Simulation summary

monoclinic K<sub>3</sub>PmHo<sub>2</sub>Se<sub>6</sub> [#12] by r²SCAN+rVV10 => d<sub>NN</sub>(Ho–Se) 2.86 angstrom, d<sub>NN</sub>(Pm–Se) 2.93 angstrom, d<sub>NN</sub>(K–Se) 3.23 angstrom
ScTi4Fe5 [P4/mmm] by DFT-r2SCAN => d<sub>NN</sub>(Ti–Fe) 2.49 angstrom, d<sub>NN</sub>(Sc–Fe) 2.69 angstrom
monoclinic Na<sub>3</sub>Dy<sub>2</sub>SbTe<sub>6</sub> [#12] by r²SCAN+rVV10 => d<sub>NN</sub>(Sb–Te) 3.06 angstrom, d<sub>NN</sub>(Dy–Te) 3.08 angstrom, d<sub>NN</sub>(Na–Te) 3.19 angstrom
monoclinic In<sub>5</sub>Ga<sub>4</sub>Sn<sub>2</sub> [#12] by DFT-r2SCAN => Ga–Ga nearest-neighbor distance 2.67 angstrom, d<sub>NN</sub>(Ga–Sn) 2.77 angstrom, d<sub>NN</sub>(In–Ga) 2.86 angstrom, In–In nearest-neighbor distance 3.07 angstrom
cubic Fr<sub>2</sub>KErCl<sub>6</sub> [#225] by r²SCAN+rVV10 => d<sub>NN</sub>(Er–Cl) 2.59 angstrom, d<sub>NN</sub>(K–Cl) 2.94 angstrom, d<sub>NN</sub>(Fr–Cl) 3.91 angstrom
rhombohedral Ra<sub>2</sub>MnB<sub>6</sub>O<sub>12</sub> [#148] by r²SCAN+U => d<sub>NN</sub>(B–O) 1.32 angstrom, d<sub>NN</sub>(Mn–O) 2.22 angstrom, d<sub>NN</sub>(Ra–O) 2.84 angstrom
Dy7C2OI12 [P-1] by r²SCAN+rVV10 => C–C nearest-neighbor distance 1.43 angstrom, d<sub>NN</sub>(Dy–O) 2.18 angstrom, d<sub>NN</sub>(Dy–C) 2.19 angstrom, d<sub>NN</sub>(Dy–I) 2.94 angstrom
rhombohedral Y<sub>8</sub>SiAs<sub>4</sub>S<sub>3</sub> [#166] by DFT-r2SCAN => d<sub>NN</sub>(Y–Si) 2.84 angstrom, d<sub>NN</sub>(Y–As) 2.85 angstrom, d<sub>NN</sub>(Y–S) 2.87 angstrom
orthorhombic DyMnCu<sub>4</sub>P<sub>3</sub> [#62] by DFT-r2SCAN => d<sub>NN</sub>(Cu–P) 2.33 angstrom, d<sub>NN</sub>(Mn–P) 2.45 angstrom, d<sub>NN</sub>(Dy–P) 2.85 angstrom
AuZnIn4 [P4/mmm] by DFT-r2SCAN => d<sub>NN</sub>(Zn–In) 2.83 angstrom, d<sub>NN</sub>(Au–In) 2.85 angstrom
tetragonal Y<sub>2</sub>Sc<sub>2</sub>Si<sub>2</sub>O [#139] by DFT-r2SCAN => d<sub>NN</sub>(Sc–O) 2.11 angstrom, d<sub>NN</sub>(Y–O) 2.69 angstrom, d<sub>NN</sub>(Sc–Si) 2.90 angstrom
YSc2Mg3 [P4/mmm] by DFT-r2SCAN => d<sub>NN</sub>(Sc–Mg) 3.12 angstrom, d<sub>NN</sub>(Y–Mg) 3.29 angstrom